Simulation summary

MACE-MPA-0 (machine-learned potential) gives Ni7 Zr1 in P-6m2, no. 187 a shear modulus (Hill average) of 59.16 GPa, a Young's modulus (Hill average) of 159.8 GPa, an elastic constant C11 of 257.7 GPa, an elastic constant C12 of 155.6 GPa, an elastic constant C13 of 119.4 GPa and an elastic constant C33 of 300.9 GPa.
r²SCAN predicts that Mg1 N2 Zr1 in P3m1, no. 156 has a shear modulus (Hill average) of 74.18 GPa, a Young's modulus (Hill average) of 195.2 GPa, an elastic constant C11 of 340.8 GPa, an elastic constant C12 of 130.4 GPa and an elastic constant C13 of 73.90 GPa.
PBEsol gives magnesium hexafluorostannate in P312, no. 149 a shear modulus (Hill average) of 33.09 GPa, a Young's modulus (Hill average) of 80.89 GPa, an elastic constant C11 of 72.88 GPa, an elastic constant C12 of 25.90 GPa and an elastic constant C13 of 35.51 GPa.
r²SCAN predicts that KGaBr6 in P1 has a shear modulus (Hill average) of 2.57 GPa, a Young's modulus (Hill average) of 6.84 GPa, a Poisson's ratio (Hill average) of 0.331, a longitudinal speed of sound in a polycrystal of 1.772 km/s and a transverse speed of sound in a polycrystal of 0.890 km/s.
PET-OMat-S (machine-learned potential) gives ordered Ta0.5Nb0.5As in Imm2, no. 44 a shear modulus (Hill average) of 90.52 GPa, a Young's modulus (Hill average) of 230.3 GPa, a Poisson's ratio (Hill average) of 0.272, a longitudinal speed of sound in a polycrystal of 5.400 km/s, a transverse speed of sound in a polycrystal of 3.022 km/s and an elastic Debye temperature of 384.0 K.
PET-OMat-S (machine-learned potential) gives C1 Hf1 N1 Zr1 in P4mm, no. 99 a shear modulus (Hill average) of 160.2 GPa, a Young's modulus (Hill average) of 391.3 GPa, an elastic constant C11 of 447.0 GPa, an elastic constant C12 of 156.2 GPa, an elastic constant C13 of 107.9 GPa and an elastic constant C33 of 468.7 GPa.
PET-OMat-S (machine-learned potential) gives IrCoNi2Al4 in I4mm a shear modulus (Hill average) of 67.70 GPa, a Young's modulus (Hill average) of 179.9 GPa, an elastic constant C11 of 289.1 GPa, an elastic constant C12 of 69.92 GPa, an elastic constant C13 of 162.6 GPa and an elastic constant C33 of 202.5 GPa.
PET-OMat-S (machine-learned potential) predicts that Al2 Sn4 Sr3 in C2/m, no. 12 has a shear modulus (Hill average) of 15.73 GPa, a Young's modulus (Hill average) of 40.87 GPa, a Poisson's ratio (Hill average) of 0.299, a longitudinal speed of sound in a polycrystal of 3.365 km/s, a transverse speed of sound in a polycrystal of 1.800 km/s and an elastic Debye temperature of 192.4 K.
SevenNet-l3i5 (machine-learned potential) predicts that ordered In0.5Al0.5Se in C2/c, no. 15 (remark: doubtful: it relaxed to a cell whose proportions differ from the given one's by over 8%) has a shear modulus (Hill average) of 8.76 GPa, a Young's modulus (Hill average) of 21.62 GPa, a Poisson's ratio (Hill average) of 0.234, a longitudinal speed of sound in a polycrystal of 2.372 km/s, a transverse speed of sound in a polycrystal of 1.397 km/s and an elastic Debye temperature of 152.3 K.
PBEsol predicts that Fe1 Mn2 Si1 in I4/mmm, no. 139 (remark: doubtful) has a shear modulus (Hill average) of 127.4 GPa, a Young's modulus (Hill average) of 323.4 GPa, an elastic constant C11 of 421.5 GPa, an elastic constant C12 of 108.3 GPa, an elastic constant C13 of 174.4 GPa and an elastic constant C33 of 343.2 GPa.
MACE-MPA-0 (machine-learned potential) predicts that Ag2 V1 in Cmcm, no. 63 has a shear modulus (Hill average) of 34.15 GPa, a Young's modulus (Hill average) of 90.37 GPa, a highest zone-centre vibration of the computed cell of 172.7 cm⁻¹, a Poisson's ratio (Hill average) of 0.323, a longitudinal speed of sound in a polycrystal of 3.876 km/s and a transverse speed of sound in a polycrystal of 1.981 km/s.
SevenNet-0 (machine-learned potential) gives Y3Zn2Ga in P-3m1 a shear modulus (Hill average) of 19.75 GPa, a Young's modulus (Hill average) of 53.61 GPa, an elastic constant C11 of 89.45 GPa, an elastic constant C12 of 49.86 GPa, an elastic constant C13 of 48.64 GPa and an elastic constant C33 of 90.92 GPa.
PET-OMat-S (machine-learned potential) gives Lu4FeMg3 in P4/mmm a shear modulus (Hill average) of 26.92 GPa, a Young's modulus (Hill average) of 67.95 GPa, an elastic constant C11 of 104.2 GPa, an elastic constant C12 of 6.13 GPa, an elastic constant C13 of 38.21 GPa and an elastic constant C33 of 57.60 GPa.
MACE-MPA-0 (machine-learned potential) gives Hf1 Nb1 Sc1 Ti5 in Amm2, no. 38 a shear modulus (Hill average) of 24.40 GPa, a Young's modulus (Hill average) of 68.34 GPa, a Poisson's ratio (Hill average) of 0.401, a longitudinal speed of sound in a polycrystal of 4.860 km/s, a transverse speed of sound in a polycrystal of 1.980 km/s and an elastic Debye temperature of 252.2 K.
PET-OMat-S (machine-learned potential) predicts that Fe7 Ir1 in P4/mmm, no. 123 has a shear modulus (Hill average) of 84.67 GPa, a Young's modulus (Hill average) of 213.0 GPa, an elastic constant C11 of 269.6 GPa, an elastic constant C12 of 57.39 GPa, an elastic constant C13 of 107.6 GPa and an elastic constant C33 of 237.0 GPa.
SevenNet-l3i5 (machine-learned potential) predicts that ordered CeCoSn0.5Ge0.5H in P4mm, no. 99 has a shear modulus (Hill average) of 27.98 GPa, a Young's modulus (Hill average) of 75.49 GPa, an elastic constant C11 of 138.0 GPa, an elastic constant C12 of 76.49 GPa, an elastic constant C13 of 66.09 GPa and an elastic constant C33 of 86.81 GPa.